DFT results

When Ba3ZrRu2O9 (space group P63/mmc) is calculated with BEEF-vdW (remark: doubtful: it includes the strain energy of another functional's geometry), the energy of formation is -2.39 eV/atom.